Computed values

r2SCAN gives Ti on Zn's site in zinc-blende ZnS (F-43m) (charge +2, atom: S with 1 Ti at 2.29 Å and 3 Zn at 2.46 Å, 2.3 Å from the defect) a Bader charge of S (ground state) of -0.96 e and a change in the Bader charge of S (from the perfect crystal) of -0.02 e.